Calculated properties

With TASK, we obtain for interstitial H near the orthorhombic HfO$_2$(100)/amorphous SiO$_2$ interface (6.4 Å into the amorphous SiO2 from interface 1, bonded to 1 O at charge +1, bonded to 1 Si at charge -1) (remark: one site in one model; its depth differs with its charge; the same calculation in HSE06 missed its lab check) a (+1/-1) charge transition level above the VBM of orthorhombic HfO$_2$ of 3.51 eV.